Compound; Case; Theory; Remark; ¹⁷O C_Q [MHz]; EFG asymmetry parameter η
amorphous InGaZnO4 (a-InGaZnO4); "O atom (neighbours Zn at 1.85 Å (which has 3 O), Zn at 1.97 Å (5 O), In at 2.09 Å (5 O); 2.97 Å from the defect) at an O vacancy (charge +2; the missing O was bonded to 2 In, 1 Ga and 1 Zn; nearest metals Zn at 2.5 Å, In at 2.5 Å, Ga at 2.7 Å, In at 2.8 Å and Zn at 3.1 Å)"; LAK on r2SCAN geometries; "such values missed their lab check; a learned potential made the glass"; 3.72; 0.87